According to HSE06, the (0001) surface of La2Pd6B (P-3m1) (10.6 Å film) has a near-Fermi-level density of states (DOS, window half-width ≈ 0.2 eV) of 0.211 states/eV per atom.

At the PBEsol level, K2HF (R-3m) shows an E_form of -1.5 eV/atom.

According to HSE06, HfCa2O4(100) surface (Pbam) (11.4 Å slab) has a γ_surf of 1.5 J/m2.

At the PBEsol level, Pt12Cr3Mn (Im-3m) shows a mass per unit volume of 18.38 g/cc, an average nearest-neighbour interatomic distance of 2.725 Å, a lattice parameter a of 7.726 Å, an average distance d_avg from Mn to the 12 nearest atoms of 2.740 Å and an average distance d_avg from Cr to the 12 nearest atoms of 2.729 Å.

At the B3PW91 level, a neutral indium vacancy defect (Vac_In) (site 3 of 7) in ordered In0.875Al0.125N (P3m1) (48-atom host supercell) shows a net spin magnetic moment per cell of 3 μ_B and a max. atomic spin moment m_s of 0.578 μ_B.

According to PBEsol, a thin film exposing the (001) face of BiNiSe (film thickness ~9 Å) has a work function Φ of 4.3 eV.

According to PBEsol, antimony-site tin (Sn_Sb) (site 3 of 3) in Al4In2As3Sb3 (P3m1) (substitution level 1/12) (remark: doubtful: the moment doesn't fit the electron count, so bands are partly filled on this k-mesh) has a net spin magnetic moment per cell of 0.579 μ_B and a max. atomic spin moment m_s of 0.080 μ_B.

According to HSE06, germanium-site selenium (Se_Ge) in MgGeP2 (I-42d) (doped with 12.5% selenium) has a lattice parameter a of 5.771 Å, a unit-cell edge length c of 10.74 Å, a ⟨d⟩ from the doped site to its 4 NNs of 2.504 Å and a ΔV_atom/V_atom of 1.483 %.

At the PBEsol level, CuAcF6(11-20) surface (R-3m) (10.7 Å slab) shows an electron affinity of 8.1 eV.

According to PBEsol, Ga2Al6N4SbAs3 (Cm) has an E_form of -0.4 eV/atom.

According to PET-MAD-S 1.6 (machine-learned potential), V3ZrC4 (R-3m) has an elastic stiffness coefficient c44 of 196.2 GPa, a polycrystalline Poisson's ratio ν (Hill average) of 0.212, a polycrystalline longitudinal sound velocity of 8.725 km s⁻¹, a S-wave velocity of the polycrystalline material of 5.272 km s⁻¹ and a Debye temperature from elastic wave velocities of 806.5 K.

At the PBEsol level, BiLa2S(10-10) surface (R-3m) (7.6 Å slab) shows a γ_surf of 1.0 J/m2.

At the r2SCAN level, CrN2(11-20) surface (P-6m2) (6.7 Å slab) (remark: doubtful) shows an average nearest-neighbour interatomic distance of 1.509 Å, a film thickness t from the outermost nuclear positions of 5.470 Å and a shortest interatomic distance d_min of 1.237 Å.

At the HSE06 level, a neutral silver vacancy defect (Vac_Ag) (site 3 of 3) in ordered BaAg2Sb0.5As1.5 (P-4m2) (30-atom host supercell) shows a near-Fermi-level density of states (DOS, window half-width ≈ 0.4 eV) of 0.326 states/eV per atom.

According to r²SCAN+D3(BJ), a sheet of Hf3S2Se3Te (Cm) (1 layer) has a computed E_g of 0.5 eV.

At the PBEsol level, InRu4Hf5(110) surface (P4/mmm) (9.0 Å slab) shows a γ_surf of 2.2 J/m2.